| Compound | Symmetry | Case | Functional | Remark | Result |
|---|---|---|---|---|---|
| α-cristobalite SiO2(101) with 4.9 single silanols per nm² | - | band of the O-H stretch of weakly hydrogen-bonded OH bonded to Si (the higher in wavenumber of 2 such; 4 modes per cell) at the reacting site after the step O-MoOCl3* + H2O → O-MoOCl2(OH)* + HCl (earlier: MoOCl4 binds at O-H and loses Cl as HCl), 1.6 nm² cell | rev-vdW-DF2 | the product may have lower forms | bond length averaged over the stretching bonds 0.978 Å |
| pristine Mo(110) | - | band of the symmetric Mo-N stretch of NH2 bonded to two Mo (one mode per cell) at the reacting site after the step NH3 → NH2* + H* (NH3 dissociates at a bond to H), 1.1 nm² supercell | r2SCAN+rVV10 | such values missed their lab check in r2SCAN+rVV10; the product may have lower forms | band position (harmonic approximation) 522 cm-1; harmonic frequency of the deuterated isotopologue (D replacing H) 494 cm-1 |
| loss of SiH3 from adsorbed SiH3CH3, giving CH3* and SiH3*, on Si-terminated NbSi2(10-12) already carrying 7.8 CH3O per nm² | - | 1.53 nm² surface supercell | rev-vdW-DF2 | this method missed its lab check on clean surfaces' barriers; the surface itself rearranges; the layer rearranges into a higher form than its reference, and a lower one may exist; only an estimate, as no saddle converged | Ea,rev (from separately adsorbed products) 1.46 eV; transition-state energy referenced to the vapor-phase reactant 2.04 eV |
| Ge(001)-2x1:Cl | - | reaction H(g) + Cl* → HCl(g) (abstraction by a radical) at a surface Sn atom next to Ge, surface cell area 2.56 nm² | rev-vdW-DF2//r2SCAN+rVV10 | r2SCAN+rVV10 missed its lab check on barriers | Ea (relative to the adsorbed state) 0.01 eV; transition-state energy relative to the separated reactants -0.06 eV; backward barrier from an intermediate 1.58 eV; overall barrier height, largest energy difference between any state and a later, higher one, counting desorption 0.29 eV |
| gallium zinc oxide (amorphous, 1 Ga per 2 Zn) | - | O atom (neighbours Ga at 1.79 Å (which has 4 O), Zn at 1.93 Å (4 O), Zn at 1.97 Å (4 O)), pristine, quenched model 3, 1 eV broadening, energies calibrated against the measured ZnO peak | LAK with a full core hole on r2SCAN geometries | such values missed their lab check; a learned potential made the glass | O K-edge absorption onset at a cross section of 0.25 Mb 532.03 eV; centroid energy of the O K-edge absorption spectrum between 528 and 548 eV 538.35 eV; O K-edge XAS peak position (only peak) 536.7 eV |
| amorphous Ga-Zn oxide (Ga:Zn = 1:1) | - | Ga atom (bonded to 4 O; 2.81 Å from the defect) at interstitial H (charge -1; as a hydroxyl; nearest metals Zn at 2.4 Å, Zn at 2.5 Å, Ga at 2.6 Å, Ga at 2.8 Å and Zn at 3.0 Å) | r2SCAN | not checked against measurements; a learned potential made the glass; metals trap two of the electrons; includes a lasting rearrangement of the glass; without the cell's charged background, about 0.2 eV higher per unit of positive charge; with the core hole its sign may differ | initial-state Ga 1s binding energy relative to the average for gallium in the defect-free film -0.49 eV; initial-state Ga 1s core-level shift (CLS) from the same atom's binding energy in the pristine structure -0.06 eV |
| anatase TiO2 with 2 In for Ti and 1 Mo for Ti in 16 formula units | - | lowest arrangement found, stress-free | LDA | the same calculation in r2SCAN+rVV10 missed its lab check; the rutile cell can't hold a distortion that may lower it; these methods wrongly put other TiO2 phases below rutile | E − E_rutile -2.0 meV per formula unit |
| amorphous InGaZnO_x (In/Ga/Zn molar ratio 5/1/6) | - | O atom (bonded to 1 In and 3 Zn; 2.97 Å from the defect) at an O vacancy holding one H (charge +1; as H on metal; the missing O was bonded to 2 In and 2 Zn; nearest metals In at 1.8 Å, In at 2.1 Å, Zn at 2.4 Å, Zn at 2.7 Å and Zn at 2.9 Å) | LAK on r2SCAN geometries | such values missed their lab check; a learned potential made the glass; includes a lasting rearrangement of the glass; the sign means little, as η is near 1 | NQCC C_Q for ¹⁷O -1.74 MHz |
| hydrogen-covered InN(000-1) | - | reaction GaCl3(g) + H* → GaCl2* + HCl(g) (exchange with a surface group; the molecule's Cl atom bonds to the surface group's H atom, and the rest of the molecule stays on the surface) at a surface N atom, H-covered to 0.75 monolayer, 1.30 nm² periodic surface cell | r2SCAN+rVV10 | the saddle may be that of another motion | change in activation energy on including ZPE, with the adsorbed state as the initial state -0.15 eV; ZPE correction to the transition state energy, referenced to the separated reactants -0.11 eV |
| diamond (C) | - | silicon–vacancy pair (v(C)–Si(C)), spin-polarized, total moment 1 μB at charge state +1 and 2 μB at charge state 0 | r2SCAN | one charge would lose its carrier to a band; such barriers missed their lab check, and real ones can be far lower | ΔEb for hole capture, q = 0 (classical, from potential energy curves along the configuration coordinate) 0.03 eV |
| Rh(C2H5)F5···Zn(C2H5)F product complex formed by gas-phase ligand exchange between RhF6 and Zn(C2H5)2 | - | S = 3/2 | PBE0-D3(BJ)//ωB97X-D3(BJ) | not checked against measurements | enthalpy relative to the separated reactants at 298 K -503.3 kJ mol⁻¹ |
| indium gallium oxide (amorphous, 1 In per 2 Ga) | - | O atom (bonded to 1 In and 2 Ga at 1.83 to 2.16 Å), quenched, defect-free, sample ID 7 | LAK on r2SCAN geometries | such values missed their lab check; a learned potential made the glass | NQCC C_Q for ¹⁷O 3.88 MHz |
| monolayer GaSe-type GaTe on a polar monolayer of α-In2Se3 | - | 1×1 on 1×1 cells, the polar layer strained to fit, the polar layer's dipole away from GaSe-type GaTe, which lies on its sixfold side | rev-vdW-DF2 | not checked against measurements; sensitive to the choice of valence shells | interlayer binding energy Eb 18.75 meV/Å^2; perpendicular distance between facing atomic planes of neighbouring layers 3.010 Å |
| HCOOH* decomposition into HCO* and OH* on the Ru(0001) surface carrying 2.5 acac groups per nm² | - | 1.59 nm² cell, acac: acetylacetonate | rev-vdW-DF2 | not checked against measurements; an adsorbed state may be short-lived | surface reaction energy ΔE, each adsorbate in its own cell -0.77 eV |
| amorphous phase of As2Se3 | - | reaction As-As + H2 → As-H + H-As of one molecule with one As-As bond, at one typical 2.54 Å bond, attacked As bonded to 2 Se and 1 As, leaving As bonded to 2 Se and 1 As at 86° and 96° to the bond | r2SCAN+rVV10 | barely checked against measurements; a learned potential made the glass; probably about 0.2 eV too low, to judge by coupled cluster on molecules | energy of the activated complex relative to the free gas and the bare glass 1.77 eV; E_act with respect to the molecule's most favorable state next to the bond 1.62 eV |
| hydroxylated monoclinic HfO2(-111), with 2.3 terminal OH and 2.3 bridging OH per nm² | - | O atom (bonded to C and Si) of intact adsorbed SiPh(OMe)3, coverage 0.76 per nm² | r2SCAN ΔSCF on r2SCAN+rVV10 geometries | not checked against measurements | core-level O 1s binding-energy shift (relative to O bonded to C and Si in gaseous SiPh(OMe)3, 1.42 and 1.63 Å from its heavy neighbours) -1.25 eV; initial-state part of the O 1s shift (relative to O bonded to C and Si in gaseous SiPh(OMe)3, 1.42 and 1.63 Å from its heavy neighbours) -0.20 eV; final-state (screening) part of the O 1s shift (relative to O bonded to C and Si in gaseous SiPh(OMe)3, 1.42 and 1.63 Å from its heavy neighbours) -1.05 eV |
| indium zinc oxide (amorphous, 1 In per 2 Zn) | - | O atom (neighbours Zn at 1.97 Å (which has 4 O), Zn at 2.01 Å (4 O), In at 2.15 Å (6 O), Zn at 2.20 Å (4 O); 3.18 Å from the defect) at an O vacancy (charge 0; the missing O was bonded to 2 In and 2 Zn; nearest metals In at 1.7 Å, Zn at 2.1 Å, Zn at 2.4 Å, In at 2.6 Å and Zn at 3.2 Å) | HSE06 ΔSCF on r2SCAN geometries | not checked against measurements; a learned potential made the glass; it may ionize in a larger cell | O 1s chemical shift in binding energy, referenced to the average of all O sites in the defect-free film -0.07 eV |
| bare rutile SnO2(110) | - | ordered monolayer of the sulfonic acid C12H26O3S (R-SO3H → RSO3* + H*, R = dodecyl, H* on a surface anion) | r2SCAN+rVV10 on rev-vdW-DF2 geometries | this kind of calculation missed its lab check; sensitive to the slab's thickness; at one density or more, not every molecule is bonded to the surface | SAM packing density with the lowest energy per adsorbate (2.33 vs 3.11 vs 4.66) 2.33 molecules/nm² |
| layered hexagonal (held flat) AlN with Y on 8.33% of the cation sites | - | clamped to the wurtzite phase's (0001) plane at +3% biaxial strain, one quasi-random Al44Y4N48 cell | r2SCAN+rVV10 | - | mean Bader charge on Al atoms 2.52 e; mean Bader charge on Y atoms 1.94 e; mean Bader charge on N atoms -2.47 e |
| the gas-phase dissociative ionization e⁻ + Ta(NtBu)Cl → Ta(NtBu)⁺ + Cl + 2 e⁻ | - | - | CCSD(T)//ωB97X-D3(BJ) | not checked against measurements; a ground state's spin is unsure | 0 K thermochemical limit for the reaction 11.39 eV |
| Sb substituting for Si at the metastable form of the coincidence interface of Si-terminated NiSi2(111) with N-terminated TiN(111) | - | interfacial solute density of one atom per 0.88 nm², 7:12 surface cells in coincidence at 10.9°, TiN side strained by -2.8% and -2.8% | r2SCAN | this method missed its lab check; an idealized interface, with no sites tried inside the TiN; the clean interface may be only metastable; the fracture surfaces are metastable; the conductor would break within itself first | Δ(2γ_int) per solute atom in the Rice-Wang model, solute on the TiN fracture surface (negative = embrittling) -2.11 eV; change in work of separation per unit area, solute on the TiN fracture surface -0.38 J/m2 |
| 4H-SiC | P63mc | Ir on Si's site, 4H polytype, charge -1, spin 1, on the hexagonal site of Si, about Cs symmetry, nucleus: C with 3 Si at 1.84 Å and 1 Ir at 2.08 Å, 2.08 Å from the atom with the most spin | DD-PBE0 on HSE06 geometries | the ground state is unsure | ¹³C Fermi contact term a 12.1 MHz; ¹³C anisotropic hyperfine parameter b (A∥ = a + 2b) 5.18 MHz; net spin within the atom's Voronoi cell 0.150 electrons |
| amorphous InGaZnO_x (In/Ga/Zn molar ratio 1/2/1) | - | Ga atom (bonded to 5 O; 2.63 Å from the defect) at interstitial H (charge -1; as H on metal; nearest metals Zn at 1.6 Å, Ga at 1.8 Å, Ga at 2.6 Å, Ga at 3.2 Å and In at 3.2 Å) | r2SCAN | such values missed their lab check; a learned potential made the glass; usually not the lowest form at this charge; includes a lasting rearrangement of the glass | ⁷¹Ga C_Q -17.2 MHz; EFG asymmetry parameter η 0.62 |
| Pca2₁ HfO2 with Al on 12.5% and Mo on 6.25% of the cation sites | - | σ = 0, Hf26Al4Mo2O64 SQS (one configuration), homogeneous P reversal through Pbcm, O anions traversing the metal planes | HSE06 on r2SCAN+rVV10 geometries | not checked against measurements | energy barrier for polarization reversal 211.3 meV per formula unit |